DFT results

crystal  space group  case  method  remark  result
Rb4K8SbAsBi2  Imm2, orthorhombic  pressurized to 4 GPa  DFT-HSE06  -  theoretical lowest direct bandgap 1.140 eV
Be2Zn3S5  R3m, rhombohedral  uniaxially strained by +1.2% along [0001]  DFT-HSE06  -  theoretical lowest direct bandgap 3.851 eV
HfMo2Se2Te4  P3m1, trigonal  -  HISS  doubtful: the gap is so narrow that the bands may be crossed or inverted  theoretical lowest direct bandgap 0.932 eV
In6GaAs7  R3, rhombohedral  -  r²SCAN0  -  theoretical lowest direct bandgap 1.338 eV
rhombohedral BiAlO3  R3c  +1% biaxial strain in the (11-20) plane  DFT-PBEsol  -  theoretical lowest direct bandgap 2.903 eV
Al3B3N3P2As  P1  -  DFT-HSE06  -  theoretical lowest direct bandgap 0.946 eV
Si3GeC2  Cmc21, orthorhombic  uniaxially strained by -0.5% along [100]  DFT-HSE06  -  theoretical lowest direct bandgap 2.107 eV; harmonic mean of the directional hole effective masses 0.555 m_0; E_strain 0.354 meV per atom; uniaxial tensile stress (negative in compression) -1.673 GPa
C7H5NO5  P-1, triclinic  under biaxial strain of -1.6% in the (100) plane  DD-r²SCANH  -  theoretical lowest direct bandgap 5.151 eV